Calculated properties

Crystal	Space group	Method	Formation energy per atom [eV per atom]
ordered Rb0.5K0.5CoCl4	P-1	r2SCAN+U+rVV10	-1.24